Simulation summary

r²SCAN+rVV10 run on rubidium germanium bromide (space group Pna21, #33) finished: formation enthalpy = -1.19 eV per atom
r²SCAN+rVV10 run on tetragonal bismuth oxide bromide (space group P4/nmm, #129) finished: theoretical density = 8.08 g/cm3, E_hull (compound itself excluded from the hull) = -90 meV/atom, cohesion energy = 3.59 eV per atom; vs lab value: density = 8.08 g/cm³ (tetragonal, 298 K)
diode avalanche simulation with ionisation coefficients from HSE06-matched PBE bands and PBE phonons run on 1.15 µm of AlIn3P4, doped to 1e15 cm⁻³ finished: voltage at breakdown = 69.7 V
DFT (r2SCAN) run on Ir5Ga4Sn (space group P4/mmm, #123) finished: formation enthalpy = -0.33 eV per atom